r2SCAN+SOC gives monoclinic PtSeO3 [P21/m, monoclinic] an intrinsic conductivity normalised by the relaxation time τ at 900 K of 8.5e-05 ×10¹⁸ per Ω m s.

r2SCAN gives rhombohedral K2Pb(OH)6 [R-3, rhombohedral] an averaged K self-IFC of 39 N/m, an averaged Pb self-IFC of 371 N/m, an averaged O self-IFC of 330 N/m and an averaged H self-IFC of 253 N/m.

r2SCAN predicts that rhombohedral SrZr4(AsO4)6 [R-3, rhombohedral] has a pressure coefficient dω/dp of the highest optical phonon of 1.1 cm-1/GPa, a γi of the highest-frequency mode of 0.05 and a modulus of volume elasticity of 45 GPa.

r2SCAN predicts that orthorhombic KNd2CuS4 [Cmcm, orthorhombic] (300 K) has a cubic force at classical thermal amplitudes (% of harmonic) of 21, a four-phonon percentage of the total scattering rate of heat-carrying phonons of 16 and a percent of lattice heat conduction due to interband phonon tunneling of 8.

r2SCAN+SOC predicts that free carriers (electrons) in trigonal RhSeF [P3m1, trigonal] (remark: The undoped crystal's own electrons and holes change the coefficient by 10 μV/K or more up to 10¹⁸ per cm³ at 900 K, and the second set's often at heavier doping and lower temperature too. Those values hang on the gap, and on giving electrons and holes the same relaxation time. r2SCAN usually makes a gap too narrow. HSE06 gives these bands a gap of 1.67 eV) has a Seebeck coefficient S at T = 300 K and doping concentration 1e+18 cm⁻³ of -533 μV K⁻¹, a Seebeck coefficient S at T = 300 K and doping concentration 1e+19 cm⁻³ of -338 μV K⁻¹, a Seebeck coefficient S at T = 300 K and doping concentration 1e+20 cm⁻³ of -167 μV K⁻¹ and a Seebeck coefficient S at T = 300 K and doping concentration 1e+21 cm⁻³ of -70 μV K⁻¹.

r2SCAN predicts that monoclinic RuAsTe [P21/c, monoclinic] (600 K) has a lattice thermal conductivity κL in the a direction of 10 W/(m·K), a b-direction phonon thermal conductivity kph of 11 W/(m·K) and a lattice thermal conductivity along the c axis of 12 W/(m·K).

HSE06+SOC predicts that mobile holes (h⁺) in tetragonal AgGa5Se4S4 [P-42m, tetragonal] has a peak thermoelectric power factor per relaxation time at 300 K of 18 ×10¹⁰ W/(m K² s), a peak thermoelectric power factor per relaxation time at 600 K of 35 ×10¹⁰ W/(m K² s) and a peak thermoelectric power factor per relaxation time at 900 K of 52 ×10¹⁰ W/(m K² s).

r2SCAN predicts that tetragonal CuInSiS4 [I-4, tetragonal] has a stiffness matrix element C11 of 68.9 GPa, a stiffness matrix element C12 of 27.0 GPa, a stiffness matrix element C13 of 42.3 GPa, a stiffness matrix element C33 of 68.0 GPa, a stiffness matrix element C44 of 36.3 GPa and a stiffness matrix element C66 of 26.0 GPa.